According to r²SCAN-D4//ωB97X-D3(BJ), the reactant complex of the gas-phase abstraction Ti(CH3)Cl3 + Cl → Ti(CH2)Cl3 + HCl (doublet) (remark: not checked against measurements) has an enthalpy at 298 K relative to the separated reactants of -59.7 kJ/mol. At the r2SCAN level, Sn_Al at the Σ3 (111)[1-10] STGB in CsCl-type IrAl (1 solute atom per 0.62 nm²) (remark: not checked against measurements) shows a segregation energy from a substitutional site in bulk IrAl (negative if bound) (most stable site) of -2.63 eV. According to r²SCAN+rVV10, a single Ta adatom on TiN(111), with a full layer of F in the places of the next N (including any reaction with the surface) (remark: this method missed its lab check; it reacts with the surface, and a lower structure may well be missing; an idealized termination) has a binding energy against the free atom (positive if bound) of 4.07 eV. At the r²SCAN+rVV10 level, InMe3 adsorbed on hydroxylated tetragonal SrTiO3(001), SrO-ended, with 3.3 OH that bridge two Sr and 3.3 lattice OH per nm² (molecularly adsorbed at 0.83 per nm²) (remark: the real surface's reconstruction is left out; the surface is metastable, as it has a lower form; a bond of the surface opens) shows a shortest bond from adsorbate C to surface Sr of 2.93 Å, a shortest bond from adsorbate In to surface O of 2.19 Å and a largest change in In-C bond length on adsorption of 0.045 Å.